First-principles data

Task: estimate the r2SCAN+U result for the (001) surface of NaFe(SO4)F·2H2O in P21/m (ending in O over O and 2 H).
Answer: magnetic moment within the atomic spheres of the uppermost Fe atoms 3.43 μ_B

Task: estimate the DFT-r2SCAN result for a tetragonal MnRh₂Sb(0 0 1) slab (terminated by half a layer of MnSb over 2 Rh).
Answer: magnetic moment within the atomic spheres of the uppermost Mn atoms 4.16 μ_B

Task: estimate the r2SCAN+U result for the (0001) surface of Ba3MnSn2O9 in P-3m1 (ending in half a plane of Mn over BaO3).
Answer: magnetic moment within the atomic spheres of the uppermost Mn atoms 2.38 μ_B

Q: What does DFT-r2SCAN give for the (010) surface of Y2MnS4 in Cmc21 (ending in S over S and Y)?
A: The magnetic moment within the atomic spheres of the uppermost Mn atoms is 4.10 μ_B.

Task: estimate the DFT-r2SCAN result for a Gd₂O₁₄S₂Te₂Zn(0 1 0) slab in P1̄, No. 2 (terminated by O over O and OTe).
Answer: magnetic moment within the atomic spheres of the uppermost Gd atoms 6.85 μ_B

Q: What does r2SCAN+U give for a BaCo₂O₈P₂(011̄2) slab in R3̄, No. 148 (terminated by O over Co)?
A: The magnetic moment within the atomic spheres of the uppermost Co atoms is 2.51 μ_B.

Q: What does r2SCAN+U+rVV10 give for a (0001)-oriented surface of theophrastite (H₂NiO₂) (terminated by H over O)?
A: The magnetic moment within the atomic spheres of the uppermost Ni atoms is 1.72 μ_B.

Q: What does DFT-r2SCAN give for the (001) surface of EuPd2Si2 in I4/mmm (ending in half a plane of Eu over Si)?
A: The magnetic moment within the atomic spheres of the uppermost Eu atoms is 6.89 μ_B.

Q: What does r2SCAN+U give for a CoGeNa₂O₄(0 1 0) slab in Pc, No. 7 (terminated by O over NaCo, O and O)?
A: The magnetic moment within the atomic spheres of the uppermost Co atoms is 2.42 μ_B.

Task: estimate the r2SCAN+U result for the (001) surface of SrCo(AsO4)(OH) in P212121 (ending in CoH over 3 O).
Answer: magnetic moment within the atomic spheres of the uppermost Co atoms 2.44 μ_B

Q: What does DFT-r2SCAN give for an Al₈Fe₄Gd(1 1 0) slab in I4/mmm, No. 139 (terminated by half a layer of Fe over 2 Al)?
A: The magnetic moment within the atomic spheres of the uppermost Fe atoms is 2.76 μ_B and the magnetic moment within the atomic spheres of the uppermost Gd atoms is 7.18 μ_B.

Q: What does DFT-r2SCAN give for a Ba₂CuF₆(1 1 0) slab in Cmce, No. 64 (terminated by F over Ba)?
A: The magnetic moment within the atomic spheres of the uppermost Cu atoms is 0.75 μ_B.

Task: estimate the DFT-r2SCAN result for a CN₂O₂Yb₂(0001) slab in P3̄m1, No. 164 (terminated by O over Yb).
Answer: magnetic moment within the atomic spheres of the uppermost Yb atoms 0.91 μ_B

Q: What does DFT-r2SCAN give for a Fe₅P₃Zr(0 0 1) slab in Pnma, No. 62 (terminated by P over Fe and Fe)?
A: The magnetic moment within the atomic spheres of the uppermost Fe atoms is 2.44 μ_B.

Task: estimate the DFT-r2SCAN result for an Ag₂CaF₈Ir(0 0 1) slab in P2/m, No. 10 (terminated by half a layer of Ag over F).
Answer: magnetic moment within the atomic spheres of the uppermost Ir atoms 0.47 μ_B

Q: What does DFT-r2SCAN give for a PtPu(0 1 0) slab in Cmcm, No. 63 (terminated by Pu over Pt)?
A: The magnetic moment within the atomic spheres of the uppermost Pu atoms is 5.08 μ_B.